Simulation summary

Calculations on barium tin antimonide (Ba2Sn2Sb3) [#2] with rMS-RPBEl yield an electronic density of states near the Fermi level (within about 0.4 eV) of 0.349 states/eV per atom.
Calculations on a Sb atom occupying a Ge lattice site (Sb_Ge) (site 2 of 3) in Ge5Te6 [#12] (sublattice concentration 1/15) with hybrid DFT (HSE06) yield an electronic density of states near the Fermi level (within about 0.4 eV) of 0.389 states/eV per atom.
With r2SCAN+D3(BJ), we obtain for barium zirconium ruthenium oxide (Ba3ZrRu2O9) [#194] an electronic density of states near the Fermi level (within about 0.4 eV) of 0.460 states/eV per atom.
Calculations on a Ta atom occupying an Al lattice site (Ta_Al) (site 2 of 2) in D022 vanadium trialuminide [#139] (sublattice concentration 1/27) with HISS yield an electronic density of states near the Fermi level (within about 0.4 eV) of 0.185 states/eV per atom.